Formula; Space group; Theory; Remark; Result
NbAs2 (001)/NiSb2 (101) interface; -; r2SCAN+rVV10; -; "ideal work of separation 1.87 J/m²; smallest cross-interface atomic separation 2.69 angstrom; V_CPD -0.733 eV"
intermetallic Nb3Fe8Al; P3m1, trigonal; DFT-r2SCAN; -; "modulus of rigidity 87 GPa; elastic modulus 220 GPa"
Ba/a-HfSiO4 interface; -; DFT-r2SCAN; "a learned potential made the glass; this method failed a lab check: effective work function on HfO₂"; effective metal work function 3.65 eV
HfSiS (001)/CaPtO3 (110) contact; -; r2SCAN+rVV10 with HSE06 band edges; this method failed a lab check: a barrier's change between two metals on one substrate; "n-type Schottky barrier height 2.02 eV; p-type Schottky barrier height 1.09 eV"
trigonal La2O3 (01-11)/Sm2O2S (0001) interface, lattice match 2; -; r2SCAN+rVV10; -; "ideal work of separation 1.61 J/m²; smallest cross-interface atomic separation 2.33 angstrom; interface dipole potential -0.776 eV"
NdZn (111)/CaMg2As2 (0001) contact; -; r2SCAN+rVV10 with HSE06 band edges; "this method failed a lab check: a barrier's change between two metals on one substrate; 4f levels left out"; "n-type Schottky barrier height 0.579 eV; p-type Schottky barrier height 1.26 eV"
CoSi (100)/CaCd2P2 (0001) interface; -; r2SCAN+rVV10; this method failed a lab check: work of separation; ideal work of separation 1.39 J/m²
SnS/WTeS vdW heterojunction; -; r2SCAN+rVV10 with HSE06 band edges; this method failed a lab check: barrier for holes; valence band offset (WTeS relative to SnS) -0.804 eV
TeO2 (101)/RbSmSe2 (10-14) interface; -; r2SCAN+rVV10 with HSE06 band edges; 4f levels left out; "valence band offset (TeO2 relative to RbSmSe2) -1.89 eV; conduction band offset (TeO2 relative to RbSmSe2) -0.281 eV"
Pt (111)/Sb2Te2Se (0001) interface; -; r2SCAN+rVV10; this method failed a lab check: work of separation; ideal work of separation 1.53 J/m²
Be (0001)/BiInO3 (110) interface; -; r2SCAN+rVV10; -; "smallest cross-interface atomic separation 1.53 angstrom; interface dipole potential 1.22 eV"
Pd (111)/NaBiO3 (0001) interface; -; r2SCAN+rVV10; -; "smallest cross-interface atomic separation 2.03 angstrom; interface dipole potential 1.36 eV"